Calculated properties

GaMn2V (Fm-3m), (100) surface plane, top layer VGa, then 2 Mn
functional: r2SCAN
vacuum work function: 3.69 eV

monoclinic HfO2 (P21/c), Hf vacancy
functional: r2SCAN
remark: the host may rearrange around v_Hf(0); the host may rearrange around v_Hf(-1)
charge-state transition level (0/−) referenced to the VBM: 1.12 eV

CaSi2O5 (P-1), (011) surface, ending in Si over O
functional: r2SCAN
E_SS − E_V (filled surface states): 1.33 eV
surface LUMO depth below the bulk conduction band minimum: 0.22 eV
direction-averaged surface stress (tensile positive): -2.9 N/m

titanium dioxide-II (Pbcn), Ga_Ti center
functional: r2SCAN with HSE06 band edges
zero-phonon line for electron capture in charge state 0: 3.59 eV
Franck-Condon shift d_FC for capture of an electron by a center of charge 0: 1.01 eV
mean phonon energy ħω for electron capture at q = 0: 60 meV
lower bound to the Huang-Rhys S factor for electron capture at a centre in charge state 0: 16.8
classical electron capture barrier for charge state 0: 1.65 eV
photoluminescence peak energy for radiative recombination of a conduction-band electron with the defect in charge state 0: 2.58 eV

As2Ba2Ge (P2_1/c), Si_As center, Wyckoff 4e, fractional coordinates (0.24, 0.1, 0.67), defect formation energy minimized over allowed chemical potentials
functional: r2SCAN+rVV10 with HSE06 band edges
formation energy at the VBM for charge state -1: 1.85 eV

YPt2 (Fd-3m), (111) surface, ending in 3 Pt over Y and, on the other side, ending in Y over Pt
functional: r2SCAN
avg. surface energy γ_s: 1.73 J/m2
mean direction-averaged surface stress (tensile positive): 1.5 N/m

tetracobalt nitride (Pm-3m), (110) surface plane, top layer a half-occupied layer of Co2N, then 2 Co
functional: r2SCAN
direction-averaged surface stress (tensile positive): 1.6 N/m

Ag2Al2SeTe3 (C2), F_Se center, in the growth regime where the defect forms most readily
functional: r2SCAN+rVV10 with HSE06 band edges
formation energy ΔE_f with the Fermi level at the center of the bandgap: 2.16 eV

zinc-blende GaAs (F-43m), Mg on Ga's site next to a vacancy of Ga
functional: HSE06
remark: Mg_Ga–v_Ga can rearrange into a lower defect
total magnetisation (charge state -2): 0 Bohr magnetons
total magnetisation (charge state -3): 1 Bohr magnetons
total magnetisation (charge state -4): 0 Bohr magnetons

digallium pentatelluride (Cmc2_1), H_i center, in the growth regime where the defect forms most readily
functional: r2SCAN+rVV10 with HSE06 band edges
formation energy at the VBM for charge state +1: 0.93 eV
formation energy at the VBM for charge state -1: 2.02 eV

tin sesquisulfide (P2_1/m), (100) surface plane, top layer Sn, then S, from the bulk band edges
functional: r2SCAN+rVV10
E_vac − E_CBM: 4.25 eV
measured: Sn2S3 (Pnma): electron affinity 3.56 eV (single crystal, 300 K, XPS and IPES)

B2GeMnO6 (R-3), (01-12) surface plane, top layer B, then O
functional: r2SCAN+U
E_SS − E_V (filled surface states): 0.37 eV
surface LUMO depth below the bulk conduction band minimum: 0.38 eV
direction-averaged surface stress (tensile positive): 1.7 N/m

Ag2CdSe2SnTe2 (Fmm2), V_Se center, in the growth regime where the defect forms most readily
functional: r2SCAN+rVV10 with HSE06 band edges
remark: further charges may be stable
formation energy ΔE_f with the Fermi level at the center of the bandgap: 1.58 eV

zinc-blende ZnS (F-43m), (Al_Zn–Na_Zn) defect complex
functional: HSE06
pair binding energy (positive means attraction) for Fermi energy at the valence band edge: 0.50 eV
pair binding energy (positive means attraction) for Fermi energy at mid-gap: 0.50 eV
pair binding energy (positive means attraction) for Fermi energy at the conduction band edge: 0.50 eV
pair binding energy (positive means attraction) for neutral defects: 3.87 eV

AsCNb2 MAX phase (P6_3/mmc), (10-11) surface plane, top layer Nb, then C
functional: r2SCAN
vacuum work function: 3.41 eV

orpiment (arsenic trisulfide), Se_As center, crystallographic site 4e, x/a = 0.1, y/b = 0.31, z/c = 0.23
functional: r2SCAN+rVV10 with HSE06 band edges
emission bandwidth at 300 K for hole capture by a center of charge -1: 0.48 eV

Sr4V3O10 (I4/mmm), (101) surface, ending in O over VO, O, VO, O and Sr and, on the other side, ending in VO over O and Sr
functional: r2SCAN
avg. surface energy γ_s: 1.24 J/m2
mean direction-averaged surface stress (tensile positive): 1.6 N/m

Li8TaNb7O24 (R3), interstitial H
functional: r2SCAN with HSE06 band edges
charge-state transition level (+/0) referenced to the VBM: 4.31 eV
charge-state transition level (+/0) under the CBM: 0.73 eV

barium zinc niobate (P-3m1), Zn_Ba center, 2d site at (1/3, 2/3, 0.34), at the chemical potential limit minimizing the defect formation energy
functional: r2SCAN with HSE06 band edges
remark: further charges may be stable
formation energy ΔE_f with the Fermi level at the center of the bandgap: 2.04 eV

CGaHfNb (P-3m1), (10-11) surface plane, top layer a half-occupied layer of C, then Ga
functional: r2SCAN
surface relaxation Δz of the outer C atoms (relative to the slab center, outward positive): -0.19 Å

monoclinic zirconia, calcium diffusing interstitially, q = +2
functional: r2SCAN
barrier to migration along the (-1 0 2) plane: 2.18 eV
upper bound on the 3D migration barrier: 2.42 eV

calcium fluoride (Pnma), self-trapped hole (STH)
functional: r2SCAN
energy gain upon self-trapping: 1.85 eV
level position above the VBM: 4.70 eV
lattice deformation energy: 2.85 eV
activation energy for hopping: 0.49 eV

ordered ZnTe0.8S0.2 (Imm2), S_Zn center, 2a site (0, 0, 0), most favorable growth conditions for the defect
functional: r2SCAN+rVV10 with HSE06 band edges
remark: further charges may be stable
formation energy at the VBM for charge state 0: 2.36 eV
formation energy at the VBM for charge state -1: 3.46 eV
formation energy at the VBM for charge state -2: 4.62 eV

Ga2Se2Te (I4_1md), Se_Ga center
functional: HSE06
remark: further charges may be stable
charge-state transition level (0/−) referenced to the VBM: 0.73 eV
charge-state transition level (0/−) under the CBM: 1.79 eV
charge-state transition level (−/3−) referenced to the VBM: 1.84 eV
charge-state transition level (−/3−) under the CBM: 0.69 eV